## breakup of surface-bound SiF<sub>2</sub>I<sub>2</sub> into surface-bound SiF<sub>2</sub>I and I fragments on (021)-oriented, Si-terminated C49 TiSi<sub>2</sub> (crystal axes chosen so that a < c < b)
rev-vdW-DF2 results
silicon-iodine distance in the activated complex (bond being broken): 2.70 Å
ν<sub>imag</sub> of the transition state (magnitude, slab frozen): 60 1/cm
net QTAIM charge on the adsorbate in the transition state: -0.28 e
ΔZPE‡ (forward): -0.03 eV

## surface decomposition of SiH<sub>2</sub>I<sub>2</sub>* to SiH<sub>2</sub>I* + I* on the Si termination of tetragonal-phase MoSi<sub>2</sub>(112)
rev-vdW-DF2 results
silicon-iodine distance in the activated complex (bond being broken): 2.63 Å
ν<sub>imag</sub> of the transition state (magnitude, slab frozen): 85 1/cm
net QTAIM charge on the adsorbate in the transition state: -0.05 e
ΔZPE‡ (forward): -0.03 eV